[Sn(C2H4NO2)2] in water, distorted pyramidal, with the ion at the apex, singlet, ligand bound by 2 amine N and 2 carboxyl O; ligand, in any protonation state: glycinate by ωB97M-V/SMD//B3LYP-D4 with no outer waters => intrinsic atomic orbital partial charge on tin 1.06 e, mean intrinsic atomic orbital charge per glycinate ligand -0.53 e, partial charge on the most positive H atom from intrinsic atomic orbital analysis 0.335 e